First-principles data

Si2S3Se (space group Cm), Cl(S) (site 2 of 3), 1 of 24 replaced / rVV10 / substitution energy E_sub 1.40 eV
BaPtAl2 (space group R3m) / rMS-RPBEl (remark: doubtful: it includes the strain energy of another functional's geometry) / E_f -0.70 eV atom⁻¹